* RbVNiO6 (space group Imma): LDA density 4.440 g/cm³, mean distance to the nearest neighbour 1.930 Å, lattice constant a 6.565 Å, lattice constant b 6.922 Å, mean distance from the Ni site to its 6 nearest neighbours 1.808 Å
* ScZn2 (space group P6/mmm), at p = 3 GPa: revTPSS density of states within about 0.2 eV of the Fermi level 0.684 states/eV per atom, mean Fermi velocity 4.832 10⁵ m/s